- Ir1 Nb1 Si1 (space group Pnma), using the ZrIrSi cell parameters: WC density of states within about 0.4 eV of the Fermi energy 0.491 states/eV per atom
- Ni4 Pt7 (space group P-1), (010)-plane biaxial strain: -2%: GGA-PBEsol density of states within about 0.4 eV of the Fermi energy 1.499 states/eV per atom, spin polarisation of the electronic states near the Fermi level -28.53 %, maximum site-projected spin moment 0.648 μ_B, total energy per atom referenced to zero strain 12.30 meV per atom, average in-plane stress (tensile positive) -7.250 GPa
- O1 Ti6 (space group P-31c), (0001)-plane biaxial strain: +1%: GGA-PBEsol density of states within about 0.4 eV of the Fermi energy 0.859 states/eV per atom, total energy per atom referenced to zero strain 2.374 meV per atom, average in-plane stress (tensile positive) 2.651 GPa
- CoSnF6 (space group I4/m), no spin: r²SCAN density of states within about 0.4 eV of the Fermi energy 0.284 states/eV per atom, energy relative to the ferromagnetically initialized state 1279 meV per Co atom